Calculated properties

SiCl3F adsorbed on Si-terminated CoSi2(111); detailed balance with unit sticking on rev-vdW-DF2 (remark: this method missed its lab check on binding energies); log10 of the desorption rate constant in s⁻¹ (200 °C): 12.6; log10 of the desorption rate constant in s⁻¹ (300 °C): 13.1; log10 of the desorption rate constant in s⁻¹ (400 °C): 13.4
2H-Se₂W, lithium substitutional on tungsten; r²SCAN+rVV10; distance from the Li atom to its nearest neighbour, Se (charge 0): 2.56 Å; displacement of the Li atom from the lattice site (charge 0): 0.16 Å